Calculated properties

Task: estimate the r2SCAN result for a neutral missing Nb atom in TiNbRu4Al2 [P4/mmm, No. 123] (32-site supercell, all Δμ = 0 relative to the elemental phases).
Answer: defect formation energy 5.10 eV

Q: What does r2SCAN give for Ti3Ta3Ru4Cu2 [P-3m1, No. 164]?
A: The density of states within about 0.4 eV of the Fermi energy is 0.521 states/eV per atom.

Task: estimate the PBE result for the (010) face of CaMgSi [Pnma, No. 62] (8.8 Å slab) (remark: doubtful: it includes the strain energy of another functional's geometry).
Answer: surface energy σ 1.05 J m⁻²

Task: estimate the HSE06 result for the (100) face of FeTa2O6 [P42/mnm, No. 136] (7.2 Å slab).
Answer: magnetization M 0.44 μB/atom

Task: estimate the PW91 result for TiV3O8 [P2/m, No. 10] (remark: doubtful: it includes the strain energy of another functional's geometry).
Answer: ΔHf -2.51 eV/atom

Task: estimate the PET-OMAD-S (machine-learned potential) result for Nb2C [P-3m1, No. 164].
Answer: ΔHf -0.54 eV/atom
Experiment gives Nb2C (phase not stated) a formation enthalpy of -185.8 kJ/mol (298 K).

Q: What does PBEsol give for a slab model of the (11-20) surface of NbB2 (~9 Å thick, outermost Nb replaced by Ta)?
A: The average nearest-neighbour interatomic distance is 1.980 Å, the thickness d from the bottommost to the topmost atom is 7.739 Å and the first-neighbor distance from a substitutional site to the film's host atoms is 2.360 Å.

Task: estimate the PBEsol result for Zn3CdSn2O8 [Pm, No. 6].
Answer: theoretical density 6.662 g cm⁻³, average nearest-neighbour interatomic distance 1.992 Å, lattice constant a 5.324 Å, lattice constant b 3.280 Å, c-axis lattice parameter 9.623 Å and conventional unit cell angle β 90.81 deg

Task: estimate the RPBE result for a slab model of the (10-10) surface of Al (~7 Å thick, outermost Al replaced by Ag).
Answer: vacuum work function 3.97 eV

Task: estimate the LDA result for a 2D form of α-PtO2 [P-3m1, No. 164] (1-layer slab).
Answer: me* 1.40 m_e

Q: What does PBEsol give for a Fe dopant on a Co site in HfCo2 [Fd-3m, No. 227] (1/16 substitution)?
A: The energy of substitution is 0.11 eV.

Q: What does PBE give for a sheet of HfS2?
A: The IP is 6.50 eV.

Q: What does PBEsol give for the (110) surface of TaReS2Te2 [Imm2] (5.1 Å film)?
A: The surface energy σ is 0.63 J m⁻².

Task: estimate the PBE result for MoO3 [P4/nmm, No. 129] (remark: doubtful).
Answer: stiffness matrix element C44 35.08 GPa, Hill-averaged Poisson ratio 0.200, speed of sound (longitudinal, polycrystalline) 6.223 km s⁻¹, transverse wave speed cT in a polycrystalline solid 3.812 km s⁻¹ and Debye temperature from elastic constants 511.0 K
In the lab, MoO3 (Pnma) shows a Debye temperature of 340 K (calorimetric, specific heat).

Q: What does PBE give for a B dopant on a N site (site 2 of 2) in delta3-MoN (dopant: B, 12.5%)?
A: The density of states within about 0.4 eV of the Fermi energy is 0.485 states/eV per atom.

Q: What does HSE06@PBE give for RbO [Immm]?
A: The calculated bandgap is 3.51 eV.